Computed values

With r2SCAN, we obtain for UNTe (P4/nmm, no. 129) a G-modulus of 28 GPa and a Young's modulus (Y) of 68 GPa.
Calculations on BaPd2Pt6HgSi8 (P1, no. 1) with r2SCAN yield a G-modulus of 52 GPa and a Young's modulus (Y) of 138 GPa.
Calculations on Ta2CSe (P-3m1, no. 164) with r2SCAN yield a G-modulus of 46 GPa and a Young's modulus (Y) of 114 GPa.
With r2SCAN+rVV10, we obtain for ScSbO4 (P2_1/c, no. 14) a G-modulus of 104 GPa and a Young's modulus (Y) of 265 GPa.
Calculations on ScInI6 (Pnnm) with r2SCAN yield a G-modulus of 3 GPa and a Young's modulus (Y) of 9 GPa.
With r2SCAN, we obtain for MnNb17O18 (Pmmm) a G-modulus of 146 GPa and a Young's modulus (Y) of 365 GPa.
With r2SCAN+rVV10, we obtain for Pb2Sc7N6 (P6_3/mmc, no. 194) a G-modulus of 90 GPa and a Young's modulus (Y) of 217 GPa.
Calculations on TlCoO2(OH)2 (Cm, no. 8) with r2SCAN+rVV10 yield a G-modulus of 34 GPa and a Young's modulus (Y) of 92 GPa.
With r2SCAN, we obtain for AcNiRu (Imma, no. 74) a G-modulus of 29 GPa and a Young's modulus (Y) of 81 GPa.
Calculations on Li2Ni2Ga2Ge (R3m) with r2SCAN yield a G-modulus of 51.9 GPa and a Young's modulus (Y) of 129 GPa.
Calculations on BaZnS2 (C2/c, no. 15) with r2SCAN+rVV10 yield a G-modulus of 20 GPa and a Young's modulus (Y) of 52 GPa.
With r2SCAN, we obtain for Li2CaLuMgAlN4 (P2_1/c, no. 14) a G-modulus of 112 GPa and a Young's modulus (Y) of 262 GPa.
With r2SCAN+rVV10, we obtain for Sr3MgCdAs2Se2 (R3m, no. 160) a G-modulus of 34 GPa and a Young's modulus (Y) of 84 GPa.
Calculations on Cu3O2(BO3) (P2_1/c, no. 14) with r2SCAN+U+rVV10 yield a G-modulus of 48 GPa and a Young's modulus (Y) of 124 GPa.
Calculations on SrLa8Zr7N16 (P-1) with r2SCAN yield a G-modulus of 106 GPa and a Young's modulus (Y) of 265 GPa.
With r2SCAN, we obtain for TiTc2Si (Fm-3m, no. 225) a G-modulus of 93 GPa and a Young's modulus (Y) of 248 GPa.